First-principles data

SnSi5 (space group P3m1), As_Sn defect, 1 of 4 replaced / r²SCAN / unit-cell parameter a: 3.948 Å / cell parameter along the c axis: 9.666 Å / average nearest-neighbor distance at the 4-coordinate dopant site: 2.425 Å / volume change per atom: -2.554 %
ordered Al0.5Ga0.5N(100) slab (space group Pca21), t_film = 5.5 Å / PBEsol / IP: 5.8 eV
Pb2SSe (space group Pmmn), (100) surface, 8.6 Å film / HSE06@PBE / IP: 5.1 eV
V2SnPtS4Se4, sheet / PW91 / electronic density of states near the Fermi level (within about 0.4 eV): 0.525 states/eV per atom / spin polarization near the Fermi level: 71.20 % / max. atomic spin moment ms: 1.099 Bohr magnetons
4H-SnS2, nanosheet, 4-layer-thick film / HSE06@PBE / computed direct gap Eg,dir: 2.317 eV [experimental value: bulk SnS2 (CdI2 type (C6), P-3m1): smallest direct gap = 2.88 eV (direct transition, optical absorption)]
1T-PtSe2, nanosheet, 2-layer-thick film / r2SCAN+SOC / electron affinity χ: 4.6 eV
CaI2 (space group Pnnm), (001) surface, 13.7 Å film / PBEsol / electron affinity χ: 2.5 eV
FeRh, (110) thin film, about 10 Å thick, with manganese in place of the outermost iron / PBE / electronic density of states near the Fermi level (within about 0.2 eV): 0.968 states/eV per atom / spin polarization near the Fermi level: -25.72 % / max. atomic spin moment ms: 3.768 Bohr magnetons
AgCu (space group P4/nmm), (001) surface, 7.2 Å film / r²SCAN / vacuum work function: 4.2 eV
W2MoSi6 (space group C222), neutral W-on-Mo antisite, 36-atom cell, from the pure elements / LDA (remark: doubtful: it includes the strain energy of another functional's geometry) / E_form: 0.6 eV
L10 NiFe(110) slab, t_film = 10.7 Å / PBE / electronic density of states near the Fermi level (within about 0.2 eV): 0.862 states/eV per atom / max. atomic spin moment ms: 2.961 Bohr magnetons
ZrSnSe4 (space group C2/m), nanosheet, 1 monolayer / PET-OMAD-S (machine-learned potential) (remark: doubtful: it includes the strain energy of another functional's geometry) / formation enthalpy: -0.8 eV atom⁻¹
Ge5Si (space group R3), neutral Ge vacancy (site 6 of 6), 24-atom cell / TASK / computed HOMO-LUMO energy gap ΔEHL: 0.000 eV
rutile SnO2(100) slab (space group P42/mnm), t_film = 7.2 Å / PBEsol / mean NN distance: 2.024 Å / slab thickness between the outermost nuclei: 6.868 Å / minimum distance between any two atoms: 2.005 Å
InGaAlN3 (space group Cm) / PBEsol / K0: 173 GPa
ordered Sn0.5Ge0.5Se (space group Pmc21), nanosheet, 3-layer-thick film / rev-vdW-DF2 / energy of cleavage: 0.5 J m-2
Ti4TaSiGe6 (space group P2) / PBEsol / electronic density of states near the Fermi level (within about 0.4 eV): 0.498 states/eV per atom
In4TeSe2S (space group P3m1), neutral Te-on-Se antisite (site 1 of 2), 32-atom cell / LDA / computed largest gap near EF: 0.211 eV / computed HOMO-LUMO energy gap ΔEHL: 0.211 eV
ordered Zr0.5Ti0.5Si (space group Pmc21), Nb_Zr defect (site 2 of 2), 25% Nb doping / r²SCAN / electronic density of states near the Fermi level (within about 0.4 eV): 0.367 states/eV per atom
Sc3In2N5 (space group C2/m), (100) surface, 18.6 Å film / PET-OMat-S+D3(BJ) (machine-learned potential) / surface energy per unit area: 3.1 J m-2
Zn2Al3 (space group P-1) / PBEsol / unit-cell parameter a: 2.769 Å / unit-cell parameter b: 4.899 Å / cell parameter along the c axis: 6.210 Å / density: 4.519 g/cm3 / mean NN distance: 2.755 Å / average distance d_avg from Zn to the 12 nearest atoms: 2.797 Å
Ba2TiSnO6 (space group Fm-3m), V_Sn[0] defect, relative to the pure elements, supercell of 40 atoms / LDA / E_form: 11.0 eV
Pt3Au (space group Cmmm) / r²SCAN / electronic density of states near the Fermi level (within about 0.4 eV): 1.013 states/eV per atom
half-Heusler LiZnP(110) slab, t_film = 6.1 Å / WC / surface energy per unit area: 0.8 J m-2
theta-Al2O3 / r²SCAN / computed largest gap near EF: 5.565 eV / computed HOMO-LUMO energy gap ΔEHL: 5.565 eV [experimental value: band gap = 7.4 eV (θ)]
ordered Sc0.75In0.25N (space group Fmmm), C_N defect (site 2 of 3), 1 of 16 replaced / LDA (remark: doubtful) / net μ_spin per cell: 0.012 Bohr magnetons / max. atomic spin moment ms: 0.003 Bohr magnetons
K3AuGe4 (space group Pmmn) / PET-MAD-S 1.6 (machine-learned potential) / formation enthalpy: -0.3 eV atom⁻¹
AgSe3 (space group Im-3m) / PET-OMAD-S (machine-learned potential) / atomic volume: 20 Å³ per atom
ordered Sb2Se0.5S0.5Te2 (space group Pm), nanosheet, 2-layer-thick film / PBE+D3(BJ) (remark: doubtful) / electron affinity χ: 4.3 eV
InGaAl4As6 (space group P2), neutral Ga interstitial, 24-atom cell, from the pure elements / PET-OMat-S (machine-learned potential) / E_form: 2.3 eV
KAlMo2O8 (space group P-3m1) / WC / computed direct gap Eg,dir: 3.944 eV
MgSnN2(11-20) slab (space group P3m1), t_film = 3.4 Å / rev-vdW-DF2 / IP: 5.8 eV